Calculated properties

compound  case  functional  remark  lg(k_rev/s⁻¹), T = 250 °C
W (110), bare  reaction C3H7Si* → C3H7* + Si* at a full inhibitor layer of trichloro(propyl)silane (bound by Si(nPr)Cl3 → SiC3H7* + 3 Cl*; 1.3 per nm²), 1.48 nm² periodic slab model  transition-state theory on optB88-vdW//r²SCAN+rVV10  r2SCAN+rVV10 missed its lab check on layers' densities and losses; the products may lie far above their lowest places  11.2